Calculated properties

tetragonal MgTiCo₆C₂ (P4/mmm), +2% [100] uniaxial strain / r2SCAN / volume: 10.5 Å³ per atom
wurtzite CdS / MACE-MPA-0 (machine-learned potential) / VRH shear modulus G: 14.74 GPa / E$_{Hill}$: 40.33 GPa / single-crystal elastic constant C11: 70.67 GPa / single-crystal elastic constant C12: 44.94 GPa / single-crystal elastic constant C13: 35.31 GPa / single-crystal elastic constant C33: 87.73 GPa [experiment: shear modulus = 15 GPa (hexagonal, 293 K, polycrystal average from single-crystal data), Young's modulus = 42 GPa (hexagonal, 293 K, polycrystal average from single-crystal data), C11 = 83.1 GPa (single crystal, 298 K), C12 = 50.4 GPa (single crystal, 298 K), C13 = 46.2 GPa (single crystal, 298 K), C33 = 94.8 GPa (wurtzite)]